{"compound": "Ga2 Ge1 Te1", "space_group": "I-42d, No. 122", "method": "strained cells' stresses (r2SCAN+rVV10)", "AMSET input longitudinal modulus [GPa]": 101}